Computed values

When MnSiTe3 (space group Cc, No. 9) is calculated with r²SCAN, the calculated E_gap is 0.81 eV.

When lanthanum gadolinium chloride (LaGdCl6) (space group R3, No. 146) is calculated with HSE06, the calculated E_gap is 6.13 eV.